Crystal  Space group  Method  Remark  Volume [Å³ per atom]
tetragonal strontium orthosilicate  I4/mmm, no. 139  rSCAN  -  12.0
orthorhombic Y2Co2Ga  Cmmm, no. 65  r2SCAN  doubtful  19.4